DFT results

[r²SCAN] rhombohedral Ga₅Al₃GeO₁₄ (10-11) (space group R3) (remark: may be polar): surface energy per unit area = 1.5 J/m2
[r2SCAN+rVV10] rhombohedral (COS)(CO₂)₇ (0001) (space group R3): surface energy per unit area = 0.1 J/m2
[r²SCAN] rhombohedral GeAs (0001) (space group R-3m): surface energy per unit area = 0.1 J/m2
[r²SCAN] orthorhombic NiCuSb₂ (121) (space group Pnnm), non-spin-polarized: surface energy per unit area = 0.6 J/m2
[r²SCAN] hexagonal NbP (30-31) (space group P-6m2): surface energy per unit area = 2.4 J/m2
[r2SCAN+rVV10] orthorhombic Cu₂MgSiTe₄ (010) (space group Pmn2₁): surface energy per unit area = 0.3 J/m2
[r²SCAN] orthorhombic Th₄TiN₅ (001) (space group Immm): surface energy per unit area = 1.2 J/m2
[r²SCAN] Li3Hf9N11 (space group P63mc), (0001) surface: surface energy per unit area = 0.5 J/m2
[r²SCAN] trigonal MgHfAs₂ (01-13) (space group P-3m1): surface energy per unit area = 1.0 J/m2
[r2SCAN+rVV10] monoclinic Rb₇Ce₃EuGdS₁₂ (10-1) (space group P2): surface energy per unit area = 0.5 J/m2
[r²SCAN] monoclinic Cs₃Ga₃Te₂S₄ (11-1) (space group C2/c): surface energy per unit area = 0.2 J/m2
[r2SCAN+U] rhombohedral Ba₈Ni₃Ta₄O₂₄ (0001) (space group R-3m), non-spin-polarized: surface energy per unit area = 0.7 J/m2
[r2SCAN+rVV10] orthorhombic SiC₂H₃F₃ (001) (space group Pma2): surface energy per unit area = 0.1 J/m2
[r²SCAN] trigonal AgAu₂Al₆ (10-10) (space group P-3m1): surface energy per unit area = 1.3 J/m2
[r2SCAN+U] rhombohedral MnGa₂O₄ (02-21) (space group R-3): surface energy per unit area = 1.3 J/m2
[r2SCAN+rVV10] Li2MgSe2 (space group P42/nmc), (201) surface: surface energy per unit area = 0.5 J/m2
[r²SCAN] Heusler Ni₂MnIn (110): surface energy per unit area = 1.4 J/m2
[r2SCAN+rVV10] KSc2HfTaN5 (space group R3m), (0001) surface: surface energy per unit area = 0.9 J/m2
[r²SCAN] triclinic SrGd₁₁Cu₃ThO₂₄ (101) (space group P1) (remark: may be polar): surface energy per unit area = 1.1 J/m2
[r²SCAN] monoclinic Al₁₇P₁₈H₃ (20-1) (space group Cm) (remark: may be polar): surface energy per unit area = 1.1 J/m2
[r2SCAN+rVV10] rhombohedral ordered Mg₀.₅Hg₀.₅Te (02-21) (space group R-3m): surface energy per unit area = 0.3 J/m2
[r2SCAN+U+rVV10] Bi3FeO7 (space group P21), (001) surface: surface energy per unit area = 0.7 J/m2
[r²SCAN] monoclinic Ca₂₃PdSn₄O₃₂ (010) (space group P2/m): surface energy per unit area = 0.8 J/m2
[r²SCAN] hexagonal ScGaO₃ (11-20) (space group P6₃cm): surface energy per unit area = 1.1 J/m2